Calculated properties

With HSE06//r2SCAN+rVV10, we obtain for the removal of one surface atom as SiCl4(g) on Si(111), with one H on each top Si atom, after adsorbing 5.2 HCl per nm² (1.15 nm² cell) (remark: not checked against measurements; a rebuilt layer, which a real surface needn't reach; an upper bound) a removal energy (at the easiest site found, with any ligands taken from the surface) of 0.94 eV.